First-principles data

When Ca2CdAs2 (Cmc21) is calculated with HSE06 + SOC, the intrinsic Seebeck coefficient at 900 K with DOS scattering is -773 μV K⁻¹.
We ran r²SCAN+rVV10 on WMoS4 (P-3m1) (at 600 K) and found that its median vg of heat-carrying phonons along the κ_max direction is 2.6 km s⁻¹ and its median phonon scattering time for heat-carrying modes in the direction of best heat conduction is 29 ps.